Computed values

According to HSE06 on r2SCAN geometries, an In atom (neighbours O at 2.09, 2.12, 2.19, 2.24 and 2.33 Å; H at 2.07 Å; nearest metal Zn at 3.05 Å; 2.07 Å from the defect) at interstitial H (charge 0; as H on metal; nearest metals Zn at 1.7 Å, In at 2.1 Å, Zn at 2.6 Å, In at 2.8 Å and In at 3.0 Å) in amorphous In-Ga-Zn oxide (In:Ga:Zn = 2:1:1) (remark: a learned potential made the glass; the structure isn't a minimum in HSE06; this method's Ga and In couplings were 30 to 70% too small in two measured radicals; the isotropic part lacks core polarization; this form is never the stable one in HSE06) has an isotropic ¹¹⁵In hyperfine coupling of -162 MHz, a principal ¹¹⁵In hyperfine value (smallest in size) of -140 MHz, a principal ¹¹⁵In hyperfine value (middle in size) of -172 MHz and a principal ¹¹⁵In hyperfine value (largest in size) of -176 MHz. According to HSE06 on r2SCAN geometries, an In atom (neighbours O at 2.11, 2.15, 2.33 and 2.34 Å; nearest metal Ga at 2.95 Å; 1.94 Å from the defect) with the most spin in its sphere at an O vacancy (charge +1; the missing O was bonded to 1 In, 1 Ga and 2 Zn; nearest metals In at 1.9 Å, Zn at 2.3 Å, Zn at 2.4 Å, Ga at 2.7 Å and Zn at 3.6 Å) in low-density amorphous InGaZnO₄ (5.24 g/cm³) (remark: not checked against measurements; a learned potential made the glass; this method's Ga and In couplings were 30 to 70% too small in two measured radicals; the isotropic part lacks core polarization; this form is never the stable one in HSE06) has an isotropic ¹¹⁵In hyperfine coupling of 5935 MHz, a principal ¹¹⁵In hyperfine value (smallest in size) of 5847 MHz, a principal ¹¹⁵In hyperfine value (middle in size) of 5854 MHz and a principal ¹¹⁵In hyperfine value (largest in size) of 6104 MHz. According to LAK on r2SCAN geometries, an In atom (neighbours O at 2.06, 2.11, 2.20 and 2.21 Å; nearest metal Zn at 3.02 Å; 1.96 Å from the defect) with the most spin in its sphere at an O vacancy (charge +1; the missing O was bonded to 1 In, 1 Ga and 2 Zn; nearest metals Ga at 1.9 Å, In at 2.0 Å, Zn at 2.0 Å, Zn at 2.8 Å and Zn at 2.9 Å) in amorphous In-Ga-Zn-O (In:Ga:Zn = 5:1:6) (remark: not checked against measurements; a learned potential made the glass; it may ionize in a larger cell; the isotropic part lacks core polarization; this form is never the stable one in HSE06) has an isotropic ¹¹⁵In hyperfine coupling of 2316 MHz, a principal ¹¹⁵In hyperfine value (smallest in size) of 2225 MHz, a principal ¹¹⁵In hyperfine value (middle in size) of 2229 MHz and a principal ¹¹⁵In hyperfine value (largest in size) of 2495 MHz. At the HSE06 on r2SCAN geometries level, an In atom (neighbours O at 2.14, 2.17, 2.25, 2.27 and 2.64 Å; nearest metal Zn at 2.84 Å; 1.81 Å from the defect) with the most spin in its sphere at an O vacancy (charge +1; the missing O was bonded to 2 In and 1 Zn; nearest metals Zn at 1.7 Å, In at 1.8 Å, In at 2.3 Å, In at 3.3 Å and Zn at 3.6 Å) in amorphous In-Zn-O with In:Zn = 1:2 (remark: not checked against measurements; a learned potential made the glass; this method's Ga and In couplings were 30 to 70% too small in two measured radicals; the isotropic part lacks core polarization; this form is never the stable one in HSE06) shows an isotropic ¹¹⁵In hyperfine coupling of 2412 MHz, a principal ¹¹⁵In hyperfine value (smallest in size) of 2331 MHz, a principal ¹¹⁵In hyperfine value (middle in size) of 2336 MHz and a principal ¹¹⁵In hyperfine value (largest in size) of 2571 MHz.